compound & space group & system & functional & all-valley density-of-states mass m$_{DOS}$ at 300 K [mₑ] & effective density of states N$_{eff}$ at 300 K [×10¹⁹ per cm³] & modelled thermopower at 300 K for a carrier density of 1 × 10¹⁸ cm⁻³ [uV/K] & PF_max (model, 300 K) [μW/(cm K²)] & high-frequency relative permittivity & static dielectric constant \\
\hline
monoclinic zirconium selenide ZrSe$_{3}$ & P2$_{1}$/m & positive charge carriers (holes) & PBEsol on HSE06 bands + spin-orbit coupling & 1.0 & 2.6 & 450 & 8.1 & 9.40 & 13.2 \\